DFT results

O6Sc2W (space group P321) by r2SCANh, of the electrons alone, at long wavelengths => linear birefringence 0.084, refractive index n 2.146
CsGe3Hf3O16Rb2Ta (space group Cm) by r2SCANh, of the electrons alone, at long wavelengths => linear birefringence 0.012, refractive index n 1.575
Cd2CuGaTe4 (space group I-42m) by HSE06+D3, of the electrons alone, at long wavelengths => linear birefringence 0.003, refractive index n 2.845
Li2O (space group I41/amd) by r2SCAN, of the electrons alone, at long wavelengths => linear birefringence 0.058, refractive index n 1.621 [measured: Li2O (cubic, Fm-3m): refractive index = 1.644 (at 589 nm, 298 K)]